{"formula": "monoclinic HfO2", "sg": "P21/c", "case": "Zr on Hf's site next to interstitial H, net spin 1 μB at charge 0 and 0 μB at charge -1, in a metastable form at charge 0", "xc": "DFT-HSE06", "remark": "one charge is never the lowest (negative U); the host also self-traps holes; such energies were too low in their lab check", "vertical luminescence energy for valence-band hole capture, initial defect charge -1 [eV]": 0.99, "vertical optical ionization energy, hole to the valence band, initial charge state 0 [eV]": 4.65}